We ran r2SCAN+rVV10 on the reaction BuCN → C5H8N* + H* (by C-H scission; BuCN = pentanenitrile) on pristine W(110) (A = 1.13 nm² per cell) and found that its Bader partial charge on the reacting W atom in the transition-state structure is 0.29 e, its Bader partial charge on the reacting C atom in the transition-state structure is -0.20 e and its Bader partial charge on the reacting H atom in the transition-state structure is -0.22 e.